First-principles data

* Co3Cu3Al2 in R-3m, (10-10) surface, 5.8 Å film: PBEsol mean nearest-neighbour distance 2.355 angstrom, slab thickness between the outermost nuclei 5.043 angstrom, shortest interatomic distance 2.281 angstrom
* layered LiMoO$_2$ in R$\bar{3}$m, (11$\bar{2}$0) surface plane, 8.3 Å thin film: PBEsol mean nearest-neighbour distance 2.000 angstrom, slab thickness between the outermost nuclei 7.094 angstrom, shortest interatomic distance 1.937 angstrom
* ordered Ta$_{0.5}$Nb$_{0.5}$C in R$\bar{3}$m, (10$\bar{1}$0) surface plane, 4.5 Å thin film: PBEsol mean nearest-neighbour distance 2.048 angstrom, slab thickness between the outermost nuclei 3.407 angstrom, shortest interatomic distance 2.005 angstrom
* aluminium phosphate in P2$_1$, (001) surface plane, 9.0 Å thin film: PBE mean nearest-neighbour distance 1.578 angstrom, slab thickness between the outermost nuclei 7.313 angstrom, shortest interatomic distance 1.480 angstrom
* ordered Hf$_{0.5}$Zr$_{0.5}$O$_2$ in Pc, (010) surface plane, 10.1 Å thin film: PBEsol mean nearest-neighbour distance 2.053 angstrom, slab thickness between the outermost nuclei 9.268 angstrom, shortest interatomic distance 1.955 angstrom
* Be$_3$Zn$_3$S$_4$Se$_2$ in Cm, (010) surface plane, 5.6 Å thin film: PBE mean nearest-neighbour distance 2.136 angstrom, slab thickness between the outermost nuclei 4.021 angstrom, shortest interatomic distance 2.021 angstrom
* Ga5PAs4 in R3m, (11-20) surface, 4.0 Å film: PBEsol mean nearest-neighbour distance 2.367 angstrom, slab thickness between the outermost nuclei 2.554 angstrom, shortest interatomic distance 2.286 angstrom
* NbMo in I41/amd, (110) surface, 9.0 Å film: LDA mean nearest-neighbour distance 2.639 angstrom, slab thickness between the outermost nuclei 6.681 angstrom, shortest interatomic distance 2.603 angstrom